AgZnGa (space group P3m1) by BEEF-vdW => volume 18 A^3/atom
Ca₃FeO₄ (calcium iron oxide) (space group Pm3̄m) by DFT (PBEsol) => volume 12 A^3/atom